Calculated properties

| compound | space group | functional | result |
|---|---|---|---|
| monoclinic Ba2Ag5CmS6 | C2/m | r2SCAN meta-GGA | hole effective mass along b 0.63 m_e; m_h* at 19° from [10−1] 1.5 m_e; m_h* at 7° from [101] 2.6 m_e |
| rhombohedral K2NaIrBr6 | R-3 | r²SCAN+rVV10 | hole effective mass m_h* in the (001) plane 2.6 m_e; hole effective mass along the c axis 3.1 m_e |
| monoclinic Li2NiSiO4 | Pc | r²SCAN+U | hole effective mass along b 8.1 m_e; hole effective mass at 16° from the normal to the bc plane 8.9 m_e; valence-band hole effective mass at an angle of 16° to c 14 m_e |
| monoclinic K3AsO3Se | P21/m | r2SCAN meta-GGA | hole effective mass along b 4.4 m_e; valence-band hole effective mass at an angle of 13° to c 21 m_e; hole effective mass at 13° from the normal to the bc plane 47 m_e |